formula	symmetry	measured	functional	remark	formation energy [eV/atom]
Co4VGe	Pmc21	-	PET-OMat-S (machine-learned potential)	-	-0.2
GaAs	Cmcm	GaAs (F-43m): formation enthalpy -17.7 kcal/mol (298 K)	WC	doubtful: it includes the strain energy of another functional's geometry	-0.1
TaAg2Al5	I4/mmm	-	r2SCAN meta-GGA	-	-0.1
InGa6Sb5As2	R3m	-	DFT (PBEsol)	-	-0.1